Simulation summary

* WGeSi (C2/m, No. 12), In_Ge center, 1 in 12: r2SCAN meta-GGA electronic density of states near the Fermi level (within about 0.4 eV) 0.186 states/eV per atom
* L12 Pd3Au: DFT (PBE) (remark: doubtful) electronic density of states near the Fermi level (within about 0.4 eV) 1.200 states/eV per atom
* Sr2TiRuO6 (strontium titanium ruthenium oxide) (P4/mmm, No. 123), V_O⁰ center (next to 2 Ru), 30-atom cell: BLYP electronic density of states near the Fermi level (within about 0.4 eV) 0.530 states/eV per atom
* W5MoN6 (tungsten molybdenum nitride) (Pmm2, No. 25), V_W⁰ center (site 3 of 3), 24-atom cell: DFT (PBE) (remark: doubtful: the average over energy may be far from the value at the Fermi level itself, and can even change the other way) electronic density of states near the Fermi level (within about 0.4 eV) 0.460 states/eV per atom
* Ta (Im-3m): r2SCAN meta-GGA electronic density of states near the Fermi level (within about 0.4 eV) 1.252 states/eV per atom
* Pd2GeSi (Pmc21), Ni substituting for Si, 1 in 8: DFT (PBE) electronic density of states near the Fermi level (within about 0.4 eV) 0.336 states/eV per atom
* TaMoS3Te (P3m1), neutral S vacancy (site 3 of 3), 24-atom cell: PBE+D3(BJ) electronic density of states near the Fermi level (within about 0.4 eV) 0.588 states/eV per atom
* Mo3ReSe8 (molybdenum rhenium selenide) (Pmm2, No. 25), Bi_Mo center (site 1 of 3), 1 in 6: vdW-DF-cx electronic density of states near the Fermi level (within about 0.4 eV) 0.508 states/eV per atom
* SnSiGe2 (P3m1, No. 156): DFT (PBE) electronic density of states near the Fermi level (within about 0.4 eV) 0.115 states/eV per atom
* SnGe2 (P3m1): DFT (PBE) (remark: doubtful) electronic density of states near the Fermi level (within about 0.4 eV) 0.085 states/eV per atom
* Sn3PbSi4C5Ge3 (Pm): DFT-LDA electronic density of states near the Fermi level (within about 0.4 eV) 0.174 states/eV per atom
* L12 La3In (Pm-3m, No. 221), V_In⁰ center, 32-atom cell: DFT (PBEsol) electronic density of states near the Fermi level (within about 0.4 eV) 1.302 states/eV per atom
* Ta3Nb2VC3 (tantalum niobium vanadium carbide) (P3m1, No. 156): r2SCAN meta-GGA electronic density of states near the Fermi level (within about 0.4 eV) 0.348 states/eV per atom
* Ti2CN (Pmmn), Pb substituting for Ti (next to 2 C and 4 N), 25% Pb: r2SCAN meta-GGA electronic density of states near the Fermi level (within about 0.4 eV) 0.300 states/eV per atom
* Hf3Zr2N5 (hafnium zirconium nitride) (C2/m, No. 12), Ti_Hf center (site 2 of 2), 1 in 9: DFT (PBE) electronic density of states near the Fermi level (within about 0.4 eV) 0.318 states/eV per atom
* TaW3S4Se4 (P3m1), Al substituting for W (site 1 of 3), 1 in 9: DFT (PBE) electronic density of states near the Fermi level (within about 0.4 eV) 0.330 states/eV per atom
* W2CrReO12 (tungsten chromium rhenium oxide) (I4/mmm, No. 139): DFT (PBEsol) electronic density of states near the Fermi level (within about 0.4 eV) 0.235 states/eV per atom
* Ti2Nb2CoRu3 intermetallic (Fmmm, No. 69): WC electronic density of states near the Fermi level (within about 0.4 eV) 0.755 states/eV per atom, spin polarization P close to the Fermi level 14.19 %, maximum local spin moment 1.397 μ_B
* Ge5Si3C2 (Cm, No. 8), Sb_Ge center (site 1 of 5), 10% Sb: DFT (PBE) electronic density of states near the Fermi level (within about 0.4 eV) 0.130 states/eV per atom
* HfZrTi2Mo2N6 (Pm, No. 6): vdW-DF-cx electronic density of states near the Fermi level (within about 0.4 eV) 0.333 states/eV per atom
* CoNiSi4 (cobalt nickel silicide) (P4/mmm, No. 123), V_Ni⁰ center, 24-atom cell: DFT (PBE) electronic density of states near the Fermi level (within about 0.4 eV) 0.250 states/eV per atom
* Ti4GeSi7 (C2, No. 5), Zr_Ti center (site 2 of 3), 1 in 8: DFT (PBE) electronic density of states near the Fermi level (within about 0.4 eV) 0.363 states/eV per atom
* NbWSe3Te (P3m1, No. 156), V_Te⁰ center, 24-atom cell: DFT-LDA (remark: doubtful) electronic density of states near the Fermi level (within about 0.4 eV) 0.492 states/eV per atom
* TaSi2 (tantalum disilicide) (P3_212, No. 153), V_Ta⁰ center, 27-atom cell: DFT (PBEsol) electronic density of states near the Fermi level (within about 0.4 eV) 0.292 states/eV per atom